DFT results

monoclinic antimony sulfoiodide (space group C2/m, no. 12), Te incorporated on the I sublattice (TeI), 1/12 substitution by r²SCAN+D3(BJ) -> net spin moment of the cell 1 μB, largest spin moment on one atom 0.497 μB
monoclinic La₃PdCu₃ (space group C2, no. 5), Lu incorporated on the La sublattice (LuLa) (12-fold site), 1/15 substitution by r2SCAN meta-GGA -> density of states within about 0.4 eV of the Fermi level 0.769 states/eV per atom
monoclinic OsAlO₄ (space group P2₁/c, no. 14) by r2SCAN meta-GGA -> volume 9.9 Å³ per atom
K2Na2HgAs2 (space group R-3m), (11-20) surface, 10.6 Å film by MS0 (remark: doubtful: it includes the strain energy of another functional's geometry) -> surface energy 0.27 J/m²
monoclinic InGa₅TeSe₅ (space group Cm, no. 8) by r²SCAN+rVV10 (remark: doubtful: it includes the strain energy of another functional's geometry) -> energy of formation -0.60 eV per atom
tetragonal SrMoNiP₂ (space group I4̄m2, no. 119), neutral missing Sr atom (VSr), 25-atom supercell, referenced to the pure elements by DFT (PBEsol) -> defect formation energy 2.97 eV
hexagonal Pd₂Ag₇ (space group P6̄2m, no. 189), neutral missing Ag atom (VAg) (13-fold site), 27-atom supercell by r2SCAN meta-GGA (remark: doubtful) -> density of states within about 0.4 eV of the Fermi level 0.272 states/eV per atom
trigonal Ta₂Nb₃VC₃ (space group P3m1, no. 156), Cr incorporated on the vanadium sublattice (Cr_V), 1/4 substitution by GAM -> substitution energy 0.91 eV
hexagonal ScZn₂ (space group P6₃/mmc, no. 194), (101̄0) face, 4.5 Å thick film by optPBE-vdW (remark: doubtful: it includes the strain energy of another functional's geometry) -> surface energy 1.27 J/m²
trigonal Na₆OTe₂ (space group P3̄m1, no. 164), (101̄0) face, 5.9 Å thick film by r2SCAN meta-GGA -> ionization potential 4.68 eV
Hf2Ti2BiSb (space group I4mm), Ga substituting for Sb, 1 in 5 by HSE06 hybrid DFT (remark: doubtful: it includes the strain energy of another functional's geometry) -> substitution energy 0.33 eV
orthorhombic Pd₇SnP₂ (space group Fmmm, no. 69) by DFT (PBEsol) (remark: doubtful: it relaxed to a cell whose proportions differ from the given one's by over 8%) -> lowest optical phonon at the zone centre (negative if imaginary) 65.85 cm⁻¹
rhombohedral Po₃Bi₂ (space group R3̄m, no. 166), atomically thin sheet, 2 ML by PBEsol+D3 -> electron affinity 4.53 eV
orthorhombic Sc₇Co₂Se₂ (space group Imm2, no. 44) by DFT (PBEsol) -> density of states within about 0.4 eV of the Fermi level 0.866 states/eV per atom, shear modulus (Hill average) 42.76 GPa, Young's modulus (Hill average) 110.6 GPa, Poisson's ratio (Hill average) 0.293, longitudinal speed of sound in a polycrystal 5.547 km/s, transverse speed of sound in a polycrystal 3.000 km/s
Sr4Pb4S4TeSe3 (space group R3m) by MACE-MPA-0 (machine-learned potential) -> shear modulus (Hill average) 24.59 GPa, Young's modulus (Hill average) 61.56 GPa, elastic constant C11 72.69 GPa, elastic constant C12 22.13 GPa, elastic constant C13 29.05 GPa, elastic constant C33 66.13 GPa
L11 PtCu, Cd incorporated on the Pt sublattice (CdPt), 25% Cd substitution by r²SCAN+SOC -> density of states within about 0.4 eV of the Fermi level 0.460 states/eV per atom